DFT results

[PBEsol] intermetallic MgGa3 in I4/mmm, neutral vacancy on the magnesium sublattice, Mg-rich environment, 36 atoms per supercell: formation energy = 0.73 eV
[PBEsol] Ba5Ge2Bi in I4/mcm, neutral vacancy on the barium sublattice (14-fold site), 32-atom cell, μi = μi(pure element): formation energy = 0.76 eV
[r²SCAN+rVV10] NiCu7 in P2/m, neutral Cu vacancy (site 4 of 5), 32-atom cell, Ni-rich: formation energy = 1.35 eV
[r²SCAN+rVV10] Ti2Cr2C3N in R-3m, neutral vacancy on the carbon sublattice (next to 6 Cr), 32-atom cell, μi = μi(pure element) (remark: doubtful: the cells may be in different spin or electronic states, so their differences needn't come from the stated change): formation energy = -2.47 eV
[PBEsol] mercury(II) sulfide in P42/mnm, neutral vacancy on the mercury sublattice, Hg-rich environment, 32 atoms per supercell: formation energy = 2.45 eV
[WC] CdHgZn2S4 (cadmium mercury zinc sulfide) in P-42m, neutral vacancy on the mercury sublattice, 32-atom cell, μi = μi(pure element) (remark: doubtful: it includes the strain energy of another functional's geometry): formation energy = 3.11 eV
[PET-OMat-S+D3(BJ) (machine-learned potential)] InAl5As5Sb in Pm, neutral arsenic on the aluminum site (site 5 of 5), 24-atom cell, μi = μi(pure element): formation energy = 1.97 eV
[HSE06] gamma-salt of tartar, neutral vacancy on the oxygen sublattice (site 3 of 3), 24-atom cell, μi = μi(pure element) (remark: doubtful: it includes the strain energy of another functional's geometry): formation energy = 4.87 eV
[r²SCAN-L] Pt5SSe9 in P3m1, neutral Se interstitial, 45-atom cell, from the pure elements (remark: doubtful: it includes the strain energy of another functional's geometry): formation energy = 2.27 eV
[r²SCAN+rVV10] La2MnAuN (lanthanum manganese gold nitride) in P4/mmm, neutral vacancy on the nitrogen sublattice, 30-atom cell, μi = μi(pure element): formation energy = 3.61 eV
[N12] CaIn2TiO6 in R3, neutral Ca interstitial, 40-atom cell, from the pure elements (remark: doubtful: it includes the strain energy of another functional's geometry): formation energy = 0.88 eV
[LDA] Na3MoO3F3 in R3, neutral vacancy on the fluorine sublattice, 30-atom cell, μi = μi(pure element) (remark: doubtful: it includes the strain energy of another functional's geometry): formation energy = 5.76 eV
[r2SCAN] TiTa2AlC2 (titanium tantalum aluminum carbide) in P63/mmc, neutral vacancy on the tantalum sublattice, 48-atom cell, μi = μi(pure element): formation energy = 4.45 eV
[WC] Pd2CuAs (palladium copper arsenide) in Fm-3m, neutral palladium on the arsenic site, 32-atom cell, μi = μi(pure element) (remark: doubtful: it includes the strain energy of another functional's geometry): formation energy = 0.16 eV
[optB88-vdW] Ge2Bi2Te5 in P1, neutral vacancy on the tellurium sublattice (site 6 of 10), 36-atom cell, μi = μi(pure element) (remark: doubtful: it includes the strain energy of another functional's geometry): formation energy = 1.18 eV
[r2SCAN] intermetallic ScPt2Zn in I4/mmm, neutral vacancy on the zinc sublattice, 32-atom cell, μi = μi(pure element): formation energy = 1.36 eV
[optPBE-vdW] intermetallic HfTiMoCu in P4mm, neutral molybdenum on the hafnium site, 32-atom cell, μi = μi(pure element) (remark: doubtful: it includes the strain energy of another functional's geometry): formation energy = 0.57 eV
[r²SCAN+D3(BJ)-ATM] Y2ScInN4 (yttrium scandium indium nitride) in Pmm2, neutral vacancy on the yttrium sublattice (site 2 of 2), 32-atom cell, μi = μi(pure element): formation energy = 9.38 eV
[HSE06] intermetallic CaLa2Zn in P4/mmm, neutral vacancy on the lanthanum sublattice, 32-atom cell, μi = μi(pure element) (remark: doubtful: it includes the strain energy of another functional's geometry): formation energy = 1.60 eV
[SevenNet-0 (machine-learned potential)] Zr3C2Si in P63/mmc, neutral vacancy on the silicon sublattice, 36-atom cell, μi = μi(pure element): formation energy = 1.63 eV
[PBEsol] Pb8SSe6Te in Cmmm, neutral Se vacancy (site 2 of 2), 32-atom cell, from the pure elements: formation energy = 2.21 eV
[PBEsol] intermetallic Ca3LaAu4 in Im-3m, neutral lanthanum on the gold site, 32-atom cell, μi = μi(pure element): formation energy = 2.33 eV
[MACE-MPA-0 (machine-learned potential)] CaCu6As2 (calcium copper arsenide) in P4/mmm, neutral vacancy on the copper sublattice (14-fold site), 36-atom cell, μi = μi(pure element): formation energy = 0.93 eV
[r²SCAN+D3(BJ)-ATM] Mg5In4Ga in P4/mmm, neutral Ga vacancy, 40-atom cell, from the pure elements (remark: doubtful: it includes the strain energy of another functional's geometry): formation energy = 0.76 eV